Task: estimate the LC-ωPBE-D3(BJ)/SMD//B3LYP-D4 with no outer waters and a literature proton hydration energy result for the aqueous equilibrium [Ce(H2O)9]⁴⁺ ⇌ [Ce(OH)(H2O)7]³⁺ + H2O + H⁺ (remark: the same calculation in ωB97M-V/SMD missed its lab check; the method's mean absolute error on like measurements is 4.1 log units).
Answer: pKa at 25 °C -12.0

Q: What does transition-state theory on rev-vdW-DF2//r2SCAN+rVV10 give for the reaction AsH3(g) → AsH2* + H* (dissociative adsorption) at the two atoms of one dimer (bare Si and bare Si) on clean Si(001)-2×1 with one C atom just underneath the site (2.36 nm² surface cell) (remark: r2SCAN+rVV10 missed its lab check on barriers)?
A: The log10 of the rate of crossing the barrier in s⁻¹ (from the gas at 1 Torr, per free site, 400 °C) is 3.7, the log10 of the rate of crossing the barrier in s⁻¹ (from the gas at 1 Torr, per free site, 600 °C) is 3.5, the log10 of the rate of crossing the barrier in s⁻¹ (from the gas at 1 Torr, per free site, 800 °C) is 3.4, the log10 of the rate of crossing the barrier in s⁻¹ (from the gas at 1 Torr, per free site, 1000 °C) is 3.3, the log10 of the rate constant of crossing the barrier in s⁻¹ (from the adsorbed state, 400 °C) is 9.5 and the log10 of the rate constant of crossing the barrier in s⁻¹ (from the adsorbed state, 600 °C) is 10.2.

Task: estimate the HSE06 on r2SCAN geometries result for an O atom (bonded to 3 In and 1 Zn; 2.58 Å from the defect) at an O vacancy holding one H (charge +1; as H on metal; the missing O was bonded to 2 Ga and 1 Zn; nearest metals Ga at 1.8 Å, Ga at 2.0 Å, Zn at 2.7 Å, Zn at 2.9 Å and Zn at 3.2 Å) in amorphous InGaZnO4 (cooled at 3 K/ps) (remark: such values missed their lab check; a learned potential made the glass).
Answer: quadrupole coupling C_Q of ¹⁷O 2.01 MHz

Task: estimate the r2SCAN with HSE06 band edges result for an interstitial Cu atom (Cu_i) in rhombohedral Pb2ZrTiO6 (lead zirconate titanate 50/50) [No. 160] (remark: a lower state may be missing; a further charge may be stable).
Answer: highest stable charge 3 e

Task: estimate the r²SCAN result for an O atom (bonded to 3 Ga; 2.48 Å from the defect) at an O vacancy (charge +2; the missing O was bonded to 2 Ga; nearest metals Ga at 2.4 Å, Ga at 2.7 Å, Ga at 3.0 Å, Ga at 3.3 Å and Ga at 3.5 Å) in a-Ga2O3 (remark: such values missed their lab check; a learned potential made the glass).
Answer: quadrupole coupling C_Q of ¹⁷O 4.86 MHz and field-gradient asymmetry η 0.32

Task: estimate the HSE result for an As–vacancy defect pair (As_N–V_Ga) in wurtzite gallium mononitride (charge -2, spin 1/2, about Cs symmetry, nucleus: As with 3 Ga at 2.36 to 2.37 Å, part of the defect and with the most spin) (remark: the isotropic part lacks core polarization; in a test radical the isotropic part was over 25% off the all-electron value).
Answer: principal ⁷⁵As hyperfine value (smallest in size) 1876 MHz, principal ⁷⁵As hyperfine value (middle in size) 1877 MHz and principal ⁷⁵As hyperfine value (largest in size) 2197 MHz

Task: estimate the r²SCAN result for Co diffusing by the vacancy mechanism in tetragonal Ti2CN [No. 141] (ordered compound, not a random alloy, X_Ti–V_Ti pair (X = migrating atom)).
Answer: Bader charge of Co (in the lowest state) 0.87 e, magnetic moment of Co (in the lowest state) 1.21 μB, relaxation volume (in the lowest state) -3.3 Å³, shortest Co-C distance (in the lowest state) 2.02 Å and shortest Co-N distance (in the lowest state) 2.22 Å

Task: estimate the LAK on r2SCAN geometries result for a Zn atom (bonded to 4 O at 1.91 to 2.06 Å) in amorphous indium gallium zinc oxide with an atomic ratio of In:Ga:Zn = 1:3:2 (defect-free, melt-quenched sample 5) (remark: such values missed their lab check; a learned potential made the glass; the sign means little, as η is near 1).
Answer: quadrupole coupling C_Q of ⁶⁷Zn -13.0 MHz

Task: estimate the GGA-PBEsol result for cubic Pd3Li2B [No. 212] (structure optimized with r2SCAN).
Answer: product ρλ of resistivity and mean free path (constant mean free path) 22.2 ×10⁻¹⁶ Ω m²

Q: What does r2SCAN-D4//ωB97X-D3(BJ) give for the gas-phase dissociative electron attachment e⁻ + Et2S2 → CH3CH2SSCH2⁻ + CH3 (parent molecule: diethyl disulfide) (remark: not checked against measurements)?
A: The thermochemical threshold energy at 0 K is 1.66 eV.

Q: What does HSE06 on r2SCAN+rVV10 geometries give for polar orthorhombic (Pca21) ZrO2 with Bi on 6.25% of the cation sites and compensating vacancies on 1.56% of the O sites (stress-free, one quasi-random Zr30Bi2O63 cell, uniform polarization reversal through the tetragonal structure) (remark: not checked against measurements)?
A: The switching barrier is 50.3 meV per formula unit.

Q: What does r2SCAN+rVV10 give for 12.5 cat.% Y-doped tetragonal (P42/nmc) ZrO2 with charge-compensating vacancies on 3.12% of the oxygen sites and the dopants filling consecutive cation planes perpendicular to the c axis of the polar phase (variable-cell relaxation to zero stress, Zr28Y4O62 supercell) (remark: not checked against measurements)?
A: The calculated band gap (counting any defect levels) is 4.47 eV.

Task: estimate the scalar-relativistic r2SCAN result for an isolated pair of neutral Mn and Os atoms (lowest electronic state found, positive if the Os end is positive).
Answer: dipole moment (1.3 Å apart) -0.13 D, dipole moment (1.4 Å apart) -0.09 D, dipole moment (1.5 Å apart) -0.10 D, dipole moment (1.6 Å apart) -0.23 D, dipole moment (1.8 Å apart) -0.99 D and dipole moment (2 Å apart) -1.08 D

Q: What does ωB97X-D3(BJ) give for the transition state of the gas-phase silylation Rh(acac)(cod) + SiH4 → Rh(SiH3)(cod) + Hacac (singlet path, step 2 of 2; Hacac: acetylacetone (enol), acac: acetylacetonate, cod: 1,5-cyclooctadiene)?
A: The Rh-O distance (bond that the reaction breaks) is 2.01 Å, the Rh-O Mayer bond order (bond that the reaction breaks) is 0.44, the H-Si distance (bond that the reaction breaks) is 2.25 Å, the H-Si Mayer bond order (bond that the reaction breaks) is 0.12, the Rh-Si distance (bond that the reaction forms) is 2.28 Å and the Rh-Si Mayer bond order (bond that the reaction forms) is 0.94.

Q: What does r²SCAN give for an O atom (bonded to 3 In at 2.03 to 2.14 Å) in amorphous In-Ga-Zn oxide (In:Ga:Zn = 10:1:1) (defect-free, quenched sample 3) (remark: such values missed their lab check; a learned potential made the glass)?
A: The quadrupole coupling C_Q of ¹⁷O is 3.70 MHz and the field-gradient asymmetry η is 0.88.

Task: estimate the DD-PBE0 on HSE06 geometries result for a Ga-vacancy complex (Ga_Si–V_Si) in elemental silicon-I (charge -1, spin 1, about C3v symmetry, nucleus: Si with 4 Si at 2.36 to 2.37 Å, 3.97 Å from the atom with the most spin, mean of 6 alike) (remark: the isotropic part lacks core polarization).
Answer: isotropic ²⁹Si hyperfine coupling a -10.9 MHz and axial ²⁹Si hyperfine coupling b (A∥ = a + 2b) -2.00 MHz

Q: What does LDA on r2SCAN+rVV10 geometries give for a free-standing (001) film of 4 cation layers cut from tetragonal (P42/nmc) ZrO2 (indexed on a 3.6 × 3.6 × 5.2 Å cell, with 2 H2O taken up on each face per 26 Å² cell) (remark: the same calculation in r2SCAN+rVV10 missed its lab check; the film left that phase as it relaxed, and what it became depends on the search)?
A: The energy change from the bare film (per H2O taken up, negative if favorable) is -1.878 eV.

Q: What does B2GP-PLYP-D3(BJ)//ωB97X-D3(BJ) give for the gas-phase dissociative electron attachment e⁻ + Ta(O)H(OiPr)2 → TaH(OiPr)2 + O⁻ (remark: not checked against measurements; a ground state's spin is unsure)?
A: The thermochemical threshold energy at 0 K is 7.24 eV.

Q: What does r2SCAN+rVV10 give for the reaction O-H* + WF6 → O-WF5* + HF at a full inhibitor layer of acetic acid (bound by AcOH + OH* → C2H3O2* + H2O; 5.4 per nm²), less one molecule per cell, on amorphous Al2O3 film surface with an areal OH density of 7.2/nm² (1.11 nm² supercell) (remark: not checked against measurements; one patch of a glass that a learned potential made; the reference layer relaxed to a lower form; the slab has a lower form)?
A: The transition-state energy (relative to the separated reactants) is 1.07 eV, the activation barrier (from the adsorbed state) is 1.62 eV, the shift of the transition-state energy by the inhibitor (inhibited less uninhibited surface, each at its best site) is 1.79 eV, the reaction energy (from the separated reactants to the adsorbed products) is 0.54 eV and the reaction energy (from the separated reactants to the separated products) is 0.27 eV.

Task: estimate the HSE06 on r2SCAN geometries result for a Zn atom (bonded to 4 O; 3.11 Å from the defect) at interstitial H (charge -1; as H on metal; nearest metals Zn at 1.7 Å, Zn at 1.8 Å, Ga at 2.5 Å, Zn at 3.1 Å and Ga at 3.3 Å) in a-Ga-Zn-O (cation ratio Ga:Zn = 1:1) (remark: such values missed their lab check; a learned potential made the glass; usually not the lowest form at this charge).
Answer: quadrupole coupling C_Q of ⁶⁷Zn 13.2 MHz

Q: What does RPBE//rev-vdW-DF2 give for the reaction C6H6* → cyclo[CCHCHCHCHCH]* + H* on Ru/Si-terminated CsCl-type RuSi(110) (remark: the barrier may be too low, as DFT didn't follow the whole path; the reactant is unbound in this method, so this means little)?
A: The activation barrier from the adsorbed reactant is 0.89 eV.

Q: What does CCSD(T)//ωB97X-D3(BJ) give for the gas-phase electron-impact dissociative ionization e + SiF2Cl → SiFCl⁺ + F + 2e (remark: not checked against measurements)?
A: The thermochemical threshold energy at 0 K is 14.70 eV.

Task: estimate the r2SCAN+rVV10//rev-vdW-DF2 result for C atom adsorbed on Mo(110) at a C precoverage of 8.9 nm⁻² (surface cell area 1.12 nm²) (remark: the same calculation in rev-vdW-DF2 missed its lab check on clean surfaces; the surface itself rearranges; the layer rearranges into a higher form than its reference, and a lower one may exist; the layer has a lower arrangement that the search missed; may include a further rebuilding of the surface).
Answer: formation energy (against CH4(g) and H2(g)) 1.05 eV and change in adsorption energy from the clean surface (positive if weaker) 0.12 eV

Q: What does B3LYP-D4/C-PCM give for the Si-Si cleavage reaction between F⁻(aq) and the Si(OH)3-SiH3 cluster model of silicon (with 2 extra explicit water molecules and 1 M etchant, via an associative route) (remark: this method missed its lab check; B3LYP-D4 and ωB97M-V disagree, so the saddle may be misplaced)?
A: The Gibbs energy rise at 25 °C (between the two points that set ωB97M-V's barrier) is 68.8 kJ/mol.

Task: estimate the RPBE result for a single Co adatom on one layer of pseudomorphic Mo on Ru(0001) (remark: the same calculation in r2SCAN+rVV10 missed its lab check on metal adatoms; functionals disagree on its spin; the added element's arrangement is assumed).
Answer: adsorption energy from the free atom (negative if bound) -4.006 eV

Q: What does LAK on r2SCAN geometries give for an O atom (bonded to 1 In and 2 Zn; 2.67 Å from the defect) at an O vacancy holding two H (charge +2; as one H on metal and a hydroxyl; the missing O was bonded to 2 In and 2 Zn; nearest metals In at 2.0 Å, Zn at 2.5 Å, In at 2.8 Å, Zn at 3.1 Å and Zn at 3.5 Å) in amorphous indium gallium zinc oxide with an atomic ratio of In:Ga:Zn = 1:1:2 (remark: such values missed their lab check; a learned potential made the glass)?
A: The quadrupole coupling C_Q of ¹⁷O is 4.61 MHz.

Task: estimate the B3LYP-D4/C-PCM with no outer waters result for [CeCl(H2O)7]²⁺(aq) (dodecahedral, doublet).
Answer: bond length from Ce to Cl 2.807 Å, shortest bond length from Ce to water 2.549 Å and longest bond length from Ce to water 2.598 Å

Q: What does r²SCAN give for a self-supporting film (orientation (100), thickness 1.05 nm) of cubic AlIr [No. 221] (thickness 7 atomic layers, two Al-terminated surfaces, T = 300 K, I ∥ [011]) (remark: not checked against measurements; magnetic here, unlike the bulk, perhaps spuriously)?
A: The ballistic conductance per width (Fermi level shifted by -0.2 eV) is 5.36 G₀/nm, the ballistic conductance per width (Fermi level shifted by -0.1 eV) is 5.26 G₀/nm, the ballistic conductance per width (Fermi level shifted by +0.1 eV) is 6.11 G₀/nm and the ballistic conductance per width (Fermi level shifted by +0.2 eV) is 6.95 G₀/nm.

Task: estimate the LAK on r2SCAN geometries result for an O atom (bonded to 1 In, 1 Ga and 2 Zn at 1.88 to 2.35 Å) in amorphous indium gallium zinc oxide with an atomic ratio of In:Ga:Zn = 1:2:1 (defect-free, melt-quenched sample 3) (remark: such values missed their lab check; a learned potential made the glass).
Answer: quadrupole coupling C_Q of ¹⁷O 1.55 MHz

Task: estimate the rev-vdW-DF2 result for gaseous Mo2Cl10 (from the crystal with space group C2/m, 3 formula units per primitive cell).
Answer: dipole moment 0.00 D, lowest harmonic wavenumber 39 cm-1 and mean Mo-Cl bond length 2.356 Å

Q: What does r2SCAN-D4//ωB97X-D3(BJ) give for the dissociative attachment process e + TiCl2(NH3) → Cl⁻ + TiCl(NH3) in the gas phase (remark: not checked against measurements; a ground state's spin is unsure)?
A: The thermochemical threshold energy at 0 K is 1.54 eV.

Q: What does r²SCAN give for interstitial He (He_i) diffusion in fcc copper (path: the lowest for long-range travel) (remark: the same calculation in PBEsol missed its lab check)?
A: The migration volume (positive if pressure raises the barrier) is -0.3 Å³, the slope of the migration barrier with tensile biaxial strain in the (111) plane (minimum over orientations) is -25 meV/%, the slope of the migration barrier with tensile biaxial strain in the (111) plane (maximum over orientations) is 13 meV/% and the slope of the migration barrier with tensile strain under uniaxial stress along [100] is 0 meV/%.